DFT results

- TmPd2Si2 [I4/mmm]: r²SCAN 5d-projected electron count per Tm site in the occupied bands 2.1, DOS-weighted average of E − E<sub>F</sub> over occupied Tm 5d states -2.82 eV, 4d-projected electron count per Pd site in the occupied bands 9.3, DOS-weighted average of E − E<sub>F</sub> over occupied Pd 4d states -4.04 eV, 3p-projected electron count per Si site in the occupied bands 3.0, DOS-weighted average of E − E<sub>F</sub> over occupied Si 3p states -3.82 eV
- TaZn<sub>2</sub> [P6<sub>3</sub>/mmc]: r²SCAN 5d-projected electron count per Ta site in the occupied bands 4.6, DOS-weighted average of E − E<sub>F</sub> over occupied Ta 5d states -1.51 eV, 3d-projected electron count per Zn site in the occupied bands 9.9, DOS-weighted average of E − E<sub>F</sub> over occupied Zn 3d states -7.39 eV
- Fe<sub>5</sub>Ge<sub>3</sub>O<sub>12</sub> [Fdd2]: r2SCAN+U 3d-projected electron count per Fe site in the occupied bands 5.9, iron 3d band centre (filled states only, valence band top at zero) -4.93 eV, 4s-projected electron count per Ge site in the occupied bands 0.5, germanium 4s band centre (filled states only, valence band top at zero) -9.09 eV, 4p-projected electron count per Ge site in the occupied bands 1.0, germanium 4p band centre (filled states only, valence band top at zero) -6.03 eV
- C<sub>11</sub>H<sub>11</sub>NOS<sub>2</sub> [P-1]: r2SCAN+rVV10 2p-projected electron count per N site in the occupied bands 3.5, nitrogen 2p band centre (filled states only, valence band top at zero) -7.47 eV, 3p-projected electron count per S site in the occupied bands 4.1, sulfur 3p band centre (filled states only, valence band top at zero) -3.15 eV
- Ba<sub>2</sub>V<sub>5</sub>O<sub>9</sub> [P4/mmm]: r2SCAN+U 5p-projected electron count per Ba site in the occupied bands 5.9, DOS-weighted average of E − E<sub>F</sub> over occupied Ba 5p states -11.94 eV, 3d-projected electron count per V site in the occupied bands 3.2, DOS-weighted average of E − E<sub>F</sub> over occupied V 3d states -3.08 eV, 2p-projected electron count per O site in the occupied bands 5.0, DOS-weighted average of E − E<sub>F</sub> over occupied O 2p states -4.43 eV
- C<sub>20</sub>H<sub>12</sub>Br<sub>2</sub>N<sub>2</sub> [P-1]: r2SCAN+rVV10 2p-projected electron count per C site in the occupied bands 2.8, carbon 2p band centre (filled states only, valence band top at zero) -4.90 eV, 1s-projected electron count per H site in the occupied bands 0.7, hydrogen 1s band centre (filled states only, valence band top at zero) -5.82 eV, 2p-projected electron count per N site in the occupied bands 3.5, nitrogen 2p band centre (filled states only, valence band top at zero) -3.63 eV
- La<sub>2</sub>Pt<sub>3</sub>AuSi<sub>4</sub> [P-4m2]: r²SCAN 5d-projected electron count per La site in the occupied bands 2.3, DOS-weighted average of E − E<sub>F</sub> over occupied La 5d states -2.88 eV, 4f-projected electron count per La site in the occupied bands 0.2, DOS-weighted average of E − E<sub>F</sub> over occupied La 4f states -2.25 eV, 5d-projected electron count per Pt site in the occupied bands 8.9, DOS-weighted average of E − E<sub>F</sub> over occupied Pt 5d states -4.20 eV
- Sr<sub>2</sub>MnS<sub>3</sub> [Pnma]: r²SCAN 3d-projected electron count per Mn site in the occupied bands 5.4, manganese 3d band centre (filled states only, valence band top at zero) -2.35 eV, 3p-projected electron count per S site in the occupied bands 5.3, sulfur 3p band centre (filled states only, valence band top at zero) -2.21 eV
- Bi2CoO3(SO4) [Pbcm]: r2SCAN+U+rVV10 6s-projected electron count per Bi site in the occupied bands 1.8, bismuth 6s band centre (filled states only, valence band top at zero) -8.38 eV, 6p-projected electron count per Bi site in the occupied bands 1.3, bismuth 6p band centre (filled states only, valence band top at zero) -3.76 eV, 3d-projected electron count per Co site in the occupied bands 7.2, cobalt 3d band centre (filled states only, valence band top at zero) -2.45 eV
- Sc<sub>4</sub>NiIrCu<sub>2</sub> [R-3m]: r²SCAN 3d-projected electron count per Sc site in the occupied bands 1.9, DOS-weighted average of E − E<sub>F</sub> over occupied Sc 3d states -2.24 eV, 3d-projected electron count per Ni site in the occupied bands 8.9, DOS-weighted average of E − E<sub>F</sub> over occupied Ni 3d states -1.97 eV, 5d-projected electron count per Ir site in the occupied bands 8.1, DOS-weighted average of E − E<sub>F</sub> over occupied Ir 5d states -2.97 eV
- SrCoAsO<sub>6</sub> [P312]: r2SCAN+U 2p-projected electron count per O site in the occupied bands 4.9, oxygen 2p band centre (filled states only, valence band top at zero) -2.43 eV
- Cs<sub>7</sub>Cd<sub>3</sub>Br<sub>13</sub> [I4/mcm]: r2SCAN+rVV10 5p-projected electron count per Cs site in the occupied bands 6.0, cesium 5p band centre (filled states only, valence band top at zero) -6.56 eV, 4d-projected electron count per Cd site in the occupied bands 10, cadmium 4d band centre (filled states only, valence band top at zero) -7.06 eV, 4p-projected electron count per Br site in the occupied bands 5.7, bromine 4p band centre (filled states only, valence band top at zero) -1.00 eV
- Y2Rh3CuGa4 [P-4m2]: r²SCAN 4d-projected electron count per Y site in the occupied bands 1.9, DOS-weighted average of E − E<sub>F</sub> over occupied Y 4d states -2.69 eV, 4d-projected electron count per Rh site in the occupied bands 8.4, DOS-weighted average of E − E<sub>F</sub> over occupied Rh 4d states -2.65 eV, 3d-projected electron count per Cu site in the occupied bands 9.7, DOS-weighted average of E − E<sub>F</sub> over occupied Cu 3d states -3.39 eV
- Pd<sub>2</sub>Au<sub>3</sub>Bi<sub>2</sub> [P-1]: r²SCAN 6p-projected electron count per Bi site in the occupied bands 3.1, DOS-weighted average of E − E<sub>F</sub> over occupied Bi 6p states -3.66 eV
- C<sub>2</sub>H<sub>5</sub>FeN<sub>2</sub>O<sub>2</sub>S [P2<sub>1</sub>/c]: r2SCAN+rVV10 2p-projected electron count per N site in the occupied bands 2.9, nitrogen 2p band centre (filled states only, valence band top at zero) -6.53 eV, 1s-projected electron count per H site in the occupied bands 0.7, hydrogen 1s band centre (filled states only, valence band top at zero) -5.30 eV, 3p-projected electron count per S site in the occupied bands 4.2, sulfur 3p band centre (filled states only, valence band top at zero) -3.18 eV
- Ce2EuSi2S8 [Cc]: r²SCAN 3p-projected electron count per Si site in the occupied bands 2.2, 3p-projected electron count per S site in the occupied bands 4.6, sulfur 3p band centre (filled states only, valence band top at zero) -4.09 eV
- Rb<sub>6</sub>(AsF<sub>6</sub>)F<sub>6</sub> [R-3]: r²SCAN 4p-projected electron count per Rb site in the occupied bands 6.0, DOS-weighted average of E − E<sub>F</sub> over occupied Rb 4p states -7.35 eV, 4s-projected electron count per As site in the occupied bands 0.6, DOS-weighted average of E − E<sub>F</sub> over occupied As 4s states -10.49 eV, 4p-projected electron count per As site in the occupied bands 0.9, DOS-weighted average of E − E<sub>F</sub> over occupied As 4p states -6.58 eV
- ScCoIr<sub>2</sub>B [P4/mmm]: r²SCAN 2p-projected electron count per B site in the occupied bands 2.8, DOS-weighted average of E − E<sub>F</sub> over occupied B 2p states -5.44 eV
- Ti5CoNi4 [P4/mmm]: r²SCAN 3d-projected electron count per Ti site in the occupied bands 2.9, DOS-weighted average of E − E<sub>F</sub> over occupied Ti 3d states -2.27 eV, 3d-projected electron count per Co site in the occupied bands 7.8, DOS-weighted average of E − E<sub>F</sub> over occupied Co 3d states -2.67 eV, 3d-projected electron count per Ni site in the occupied bands 8.8, DOS-weighted average of E − E<sub>F</sub> over occupied Ni 3d states -2.49 eV
- orthorhombic Sc₃AgN [Imma]: r²SCAN 3d-projected electron count per Sc site in the occupied bands 1.8, DOS-weighted average of E − E<sub>F</sub> over occupied Sc 3d states -1.83 eV, 4d-projected electron count per Ag site in the occupied bands 9.7, DOS-weighted average of E − E<sub>F</sub> over occupied Ag 4d states -5.11 eV, 2p-projected electron count per N site in the occupied bands 4.3, DOS-weighted average of E − E<sub>F</sub> over occupied N 2p states -4.03 eV
- C<sub>13</sub>H<sub>10</sub>Cl<sub>2</sub>N<sub>2</sub>O [C2/c]: r2SCAN+rVV10 2p-projected electron count per N site in the occupied bands 3.8, nitrogen 2p band centre (filled states only, valence band top at zero) -5.89 eV, 3p-projected electron count per Cl site in the occupied bands 5.1, chlorine 3p band centre (filled states only, valence band top at zero) -3.26 eV
- Ca4AlGe3 [Pmm2]: r²SCAN 3p-projected electron count per Al site in the occupied bands 2.8, DOS-weighted average of E − E<sub>F</sub> over occupied Al 3p states -1.91 eV, 4s-projected electron count per Ge site in the occupied bands 1.6, DOS-weighted average of E − E<sub>F</sub> over occupied Ge 4s states -8.52 eV, 4p-projected electron count per Ge site in the occupied bands 3.7, DOS-weighted average of E − E<sub>F</sub> over occupied Ge 4p states -2.42 eV
- Hf<sub>2</sub>Pt<sub>3</sub> [I4/mmm]: r²SCAN 5d-projected electron count per Hf site in the occupied bands 2.9, DOS-weighted average of E − E<sub>F</sub> over occupied Hf 5d states -3.36 eV, 5d-projected electron count per Pt site in the occupied bands 8.9, DOS-weighted average of E − E<sub>F</sub> over occupied Pt 5d states -3.77 eV
- BaLa2Ge2S8 [Cc]: r2SCAN+rVV10 5p-projected electron count per Ba site in the occupied bands 6.0, barium 5p band centre (filled states only, valence band top at zero) -11.75 eV, 5d-projected electron count per La site in the occupied bands 1.6, 4f-projected electron count per La site in the occupied bands 0.2, lanthanum 4f band centre (filled states only, valence band top at zero) -1.30 eV, 4s-projected electron count per Ge site in the occupied bands 1.2